hexagonal In3RhIrTi3 in P-6 by vdW-DF-cx (remark: doubtful: the average over energy may be far from the value at the Fermi level itself, and can even change the other way) -> near-Fermi-level density of states (DOS, window half-width ≈ 0.2 eV) 0.503 states/eV per atom
tetragonal VNb2C3 in P4/mmm by PBEsol (remark: without LO-TO splitting) -> maximum zone-center phonon frequency (no LO-TO splitting) 750 cm⁻¹
cubic ordered Zr0.5Ti0.5Cl3 in Fm-3m by PBEsol (remark: not the ground state) -> formation energy -1.65 eV/atom
tetragonal Pt2TiMgSr in I-4m2 by HSE12s (remark: without LO-TO splitting) -> maximum zone-center phonon frequency (no LO-TO splitting) 316 cm⁻¹
orthorhombic GaIn2Zn3Pd3Rh3 in Cmm2 by PET-OMat-S (machine-learned potential) -> mean atomic volume 15.3 Å3/atom
orthorhombic Au4ScHfMg2Sr2 in C222 by r²SCAN -> minimum optical phonon frequency ω_min at the Γ point (imaginary modes negative) 54.02 cm⁻¹
gamma-Si3N4 by mBJ -> calculated smallest valence-to-conduction band gap at the same k-point 4.865 eV [expt.: band gap 4.8 eV (c (cubic))]
BaAs3 in C2/m by PET-MAD-S 1.6 (machine-learned potential) -> mean atomic volume 28.0 Å3/atom
trigonal Sn3Hf2S10 in P-3m1 by LDA -> mean atomic volume 21.0 Å3/atom
AlB4N5 in R3m, at 5 GPa by PBEsol -> mean atomic volume 6.6 Å3/atom
monoclinic Pb5CdSe6 in C2/m by PBEsol -> mean atomic volume 27.4 Å3/atom
trigonal BiPb4 in P-3m1 by HSE06 -> formation energy 0.05 eV/atom
orthorhombic SnNa2Br4 in Cmmm by PBEsol (remark: without LO-TO splitting) -> maximum zone-center phonon frequency (no LO-TO splitting) 181 cm⁻¹
BeZnSi2SbP3 in P1 by PET-OMat-S (machine-learned potential) -> polycrystalline transverse sound velocity 3.779 km s⁻¹, Debye temperature from elastic constants 459.3 K
orthorhombic HfCu2BaS4 in I222, +1.2% uniaxial strain along [100] by r²SCAN -> mean atomic volume 24.1 Å3/atom
Ti2VSi2 in P4/mbm by PET-OMat-S (machine-learned potential) -> formation energy -0.71 eV/atom